GeCrTe3 (space group R-3), sheet, 1 layer by DFT-LDA => maximum local spin moment 3.272 μ_B
ordered Mg0.5Zn0.5O (100) (space group Pmn21), 9.9 Å slab by rigid-ion Morse (force field) => surface energy 1.3 J/m²
Mg6P3BrCl2 (space group R32) by GLLB-SC => mh* (harmonic average over directions) 0.795 m_0
PbGeO3 (001) (space group C2/m), 13.4 Å slab by DFT (PBEsol) => valence band maximum below the vacuum level 5.5 eV
PtCoO2 delafossite (11-20), 7.1 Å slab by r2SCAN+rVV10 => DOS within ~0.2 eV of EF 0.401 states/eV per atom
YIn2Cu3O6 (010) (space group C2/m), 5.1 Å slab by MACE-MPA-0 (machine-learned potential) => surface energy 0.8 J/m²
MnO, slab cut parallel to the (110) plane, thickness t ≈ 9 Å by DFT (PBEsol) (remark: not the ground state) => net magnetic moment μ 2.3 Bohr magnetons per atom
ilmenite-type NiTiO3 (0001), 13.6 Å slab by DFT (PBEsol) => maximum local spin moment 1.439 μ_B
SnPbSi2Ge4 (space group I-4) by DFT (PBEsol) => calculated HOMO-LUMO gap 0.000 eV
Si4GeC3 (space group Cm) by DFT (PBEsol) => DOS within ~0.4 eV of EF 0.138 states/eV per atom, formation energy referenced to the P63mc phases of SiGe and SiC 374.7 meV per atom
ScSn3 (0001) (space group P63/mmc), 11.3 Å slab by DFT (PBEsol) => electron work function 3.9 eV
CoNiSi2 (110) (space group Pmm2), 6.5 Å slab by r2SCAN meta-GGA (remark: doubtful: it includes the strain energy of another functional's geometry) => surface energy 1.4 J/m²
ordered Sc0.6In0.4N (010) (space group Immm), 9.2 Å slab by DFT (PBE) => average nearest-neighbor distance 2.241 Å, film thickness t from the outermost nuclear positions 6.990 Å, shortest nearest-neighbor distance 2.167 Å
ordered Hf0.5Zr0.5N (11-20) (space group P-6m2), 6.3 Å slab by r2SCAN meta-GGA (remark: doubtful: it includes the strain energy of another functional's geometry) => surface energy 2.5 J/m²
Sc3Cd (space group P63/mmc), (0001) surface, 10.4 Å film by DFT (PBE) => surface energy 1.2 J/m²
tetragonal LaC2 (110) (space group I4/mmm), 14.0 Å slab by DFT (PBE) => average nearest-neighbor distance 1.745 Å, film thickness t from the outermost nuclear positions 11.25 Å, shortest nearest-neighbor distance 1.290 Å
Heusler LiPd2Ge (space group Fm-3m), Al substituting for Ge, 25% Al by r2SCAN meta-GGA => DOS within ~0.4 eV of EF 0.427 states/eV per atom
Si3H (space group P-3m1), two-dimensional (2D) nanosheet, number of layers: 1 by r2SCAN meta-GGA => calculated Eg (direct) 1.746 eV
Ni4As3Bi (100) (space group Imm2), 9.2 Å slab by r2SCAN meta-GGA (remark: doubtful: it includes the strain energy of another functional's geometry) => surface energy 0.8 J/m²
15R-ZnS (11-20), 7.6 Å slab by DFT (PBEsol) => surface energy 0.5 J/m²
In5N2P3 (100) (space group Imm2), 3.9 Å slab by DFT (PBEsol) => surface energy 0.6 J/m²
MgCdZn4O6 (space group P3m1) by DFT (PBE) => calculated widest band gap in the vicinity of the Fermi level 0.350 eV, calculated HOMO-LUMO gap 0.350 eV
TaN (10-10) (space group P63/mmc), 12.5 Å slab by DFT (PBEsol) => average nearest-neighbor distance 2.178 Å, film thickness t from the outermost nuclear positions 11.27 Å, shortest nearest-neighbor distance 2.103 Å
IrAgSi2 (space group Pmn21), (100) surface, 5.4 Å film by rev-vdW-DF2 => DOS within ~0.2 eV of EF 0.391 states/eV per atom